Simulation summary

- (11-20) AsBaSb surface [P3m1, no. 156], 14.4 Å film: r²SCAN nearest-neighbor distance averaged over all atoms 2.906 angstrom, extent of the slab's atomic coordinates along the surface normal 13.22 angstrom, min. internuclear distance 2.569 angstrom
- Ni3Ge [I4/mmm], (100) surface, 3.6 Å film: r²SCAN nearest-neighbor distance averaged over all atoms 2.391 angstrom, extent of the slab's atomic coordinates along the surface normal 1.916 angstrom, min. internuclear distance 2.389 angstrom
- Ti3Bi intermetallic [I4/mcm, no. 140], (101) surface, 11.8 Å film: r²SCAN nearest-neighbor distance averaged over all atoms 2.681 angstrom, extent of the slab's atomic coordinates along the surface normal 11.34 angstrom, min. internuclear distance 2.356 angstrom
- indium aluminum arsenide (InAl5As6) [C2, no. 5], (100) surface, 12.2 Å film: r²SCAN nearest-neighbor distance averaged over all atoms 2.453 angstrom, extent of the slab's atomic coordinates along the surface normal 10.90 angstrom, min. internuclear distance 2.420 angstrom